Calculated properties

gaseous PbO, name: lead monoxide | ωB97M-V//ωB97X-D3(BJ) (remark: not checked against measurements; unsure, as CCSD(T) disagrees) | ionisation energy (vertical) 9.29 eV | adiabatic ionization energy 8.97 eV
gaseous ZnMe(NHtBu), name: (tert-butylamido)(methyl)zinc | PBE0-D3(BJ)//ωB97X-D3(BJ) (remark: not checked against measurements) | ionisation energy (vertical) 7.69 eV | adiabatic ionization energy 7.48 eV